Calculated properties

At the PET-MAD-S 1.6+D3(BJ) (machine-learned potential) level, trigonal ZrSSe in #156 (+3% biaxial strain in the (0001) plane, other dimensions held) shows a ΔE vs. the undeformed cell of 20.36 meV per atom and a mean biaxial stress (tension positive) of 4.276 GPa. According to PET-MAD-S 1.6+D3(BJ) (machine-learned potential), cubic ZnBa2SeO6 in #225 (+1.2% biaxial strain in the (001) plane) has a ΔE vs. the undeformed cell of 1.406 meV per atom and a mean biaxial stress (tension positive) of 1.399 GPa.